First-principles data

MACE-MPA-0+D3(BJ) (machine-learned potential) gives the trigonal ZnHg₂S₂Se (11-20) surface in P3m1 (t_film = 6.2 Å) a γ_surf of 0.4 J/m2. MACE-MPA-0 (machine-learned potential) gives a neutral missing N atom (v_N) in cubic InN (N-rich limit, 32-atom supercell) a defect formation enthalpy ΔH_f of 1.2 eV. HSE06@PBE predicts that the tetragonal ZnBa₃P₂S (110) surface in P4/mmm (t_film = 6.6 Å) has an ionization potential of 3.8 eV. HSEsol gives trigonal Mg₃S₂Se in P3m1 a calculated largest spacing between adjacent energy levels near the Fermi level of 3.639 eV and a calculated electronic gap between occupied and empty levels of 3.639 eV. EAM (force field) predicts that the rhombohedral PtFe (11-20) surface in R-3m (t_film = 8.1 Å) has a γ_surf of 2.8 J/m2. HSE06@PBE predicts that the trigonal Al₂InP₃ (11-20) surface in P3m1 (t_film = 5.9 Å) has an EA of 4.7 eV. HSE06@PBE predicts that monoclinic ordered WS₁.₅Se₀.₅ in Pm has a calculated lowest direct bandgap of 2.029 eV. PBEsol predicts that the rhombohedral Al₄HgNi (11-20) surface in R-3m (t_film = 8.3 Å) has a γ_surf of 1.3 J/m2. PBE+D3(BJ) gives monoclinic Sb₂SeSTe in P2/m a cell parameter a of 7.028 Å, a b-axis length of 4.063 Å, a unit-cell edge length c of 9.760 Å, a density ρ of 5.909 g/cm3, a mean NN distance of 2.797 Å and a cell angle beta (conventional cell) of 103.5 °. PET-OMat-S (machine-learned potential) predicts that the (110) surface of PtHgSn in F-43m (6.8 Å film) has a γ_surf of 0.6 J/m2. HSE06 predicts that a neutral Se vacancy (6-fold site) in a sheet of Sc4Se3Te3 (20-atom cell) has an ionization potential of 5.2 eV. BLYP gives the L10 CuNi (110) surface (t_film = 3.5 Å) (remark: doubtful) a density of electronic states g(E) within roughly 0.2 eV on either side of the Fermi level of 1.896 states/eV per atom. revPBE gives a neutral missing Zn atom (v_Zn) (next to 3 Se and 1 Te) in trigonal HgZn₂SeTe₂ in P3m1 (24 atoms per supercell, pure elements as reference) (remark: doubtful: it includes the strain energy of another functional's geometry) a defect formation enthalpy ΔH_f of 1.8 eV. HSEsol predicts that a free-standing 2D crystal of monoclinic VBiP₂Br₂ in Pm (N = 2 layers) has a magnetic moment of 0.1 μB/atom. As measured, ZrBaO3 (Pm-3m) has a band gap of 5.3 eV (cubic perovskite). HSE06 gives cubic ZrBaO₃ a calculated largest spacing between adjacent energy levels near the Fermi level of 4.750 eV and a calculated electronic gap between occupied and empty levels of 4.750 eV. r2SCAN gives a neutral missing Zn atom (v_Zn) (site 1 of 3) in trigonal ordered Mg₀.₂₅Zn₀.₇₅O in P3m1 (32 atoms per supercell, pure elements as reference) a defect formation enthalpy ΔH_f of 6.1 eV. PBE gives the orthorhombic Ag₃PS₄ (100) surface in Pmn2₁ (t_film = 15.1 Å) an ionization potential of 5.6 eV. LDA predicts that the cubic SnCs₂I₆ (111) surface in Fm-3m (t_film = 20.9 Å) has a calculated lowest direct bandgap of 0.264 eV. PBEsol predicts that Ta substituting for Ti in Ti4NbRu5 in P4/m (1 in 12) has a density of electronic states g(E) within roughly 0.4 eV on either side of the Fermi level of 0.503 states/eV per atom. PBE predicts that the (010) surface of In2Ga3P5 in Cm (6.0 Å film) has a γ_surf of 0.7 J/m2. RPBE gives the hexagonal LiMgP (10-10) surface in P-62m (t_film = 5.7 Å) (remark: doubtful: it includes the strain energy of another functional's geometry) a γ_surf of 0.8 J/m2. HSEsol gives the orthorhombic ordered GaAs₀.₄Sb₀.₆ (100) surface in Imm2 (t_film = 4.2 Å) an EA of 3.7 eV. rVV10 predicts that a (10-10) film of CdSe (about 8 Å thick) has an EA of 4.6 eV. When MgO (Fm-3m) is measured, the formation enthalpy is -143.9 kcal/mol, or -3.12 eV/atom (rock salt). vdW-DF gives rock-salt MgO a formation enthalpy of -2.9 eV per atom.